Task: estimate the DFT-r2SCAN result for Cd2Ge3O8 (space group P4332, no. 212).
Answer: average volume per atom 12 A^3/atom

Q: What does DFT-r2SCAN give for CuRhSc2 (space group Pmma, no. 51)?
A: The average volume per atom is 17 A^3/atom.

Task: estimate the r²SCAN0 result for Hf3AgCa3F20 (space group P63/m, no. 176).
Answer: average volume per atom 15 A^3/atom

Task: estimate the DFT-r2SCAN result for Th5C (space group R-3m).
Answer: average volume per atom 28 A^3/atom

Q: What does HSE06+D3 give for YIn3S6 (space group P21/m)?
A: The average volume per atom is 21 A^3/atom.

Task: estimate the HSEsol result for Cs3P2 (space group C2/c, no. 15).
Answer: average volume per atom 37 A^3/atom

Task: estimate the DFT-r2SCAN result for Zn6MgSc5 (space group Immm, no. 71).
Answer: average volume per atom 18 A^3/atom

Task: estimate the DFT-r2SCAN result for luzonite-type AlGa3As4.
Answer: average volume per atom 23 A^3/atom

Task: estimate the DFT-r2SCAN result for perovskite RhCaO3.
Answer: average volume per atom 11 A^3/atom

Q: What does DFT-r2SCAN give for Ti3InO (space group Cmcm)?
A: The average volume per atom is 15 A^3/atom.

Q: What does DFT-r2SCAN give for FeLuC2 (space group Amm2, no. 38)?
A: The average volume per atom is 12 A^3/atom.

Task: estimate the DFT-r2SCAN result for Cd5Au4Rb2 (space group Fmmm, no. 69).
Answer: average volume per atom 28 A^3/atom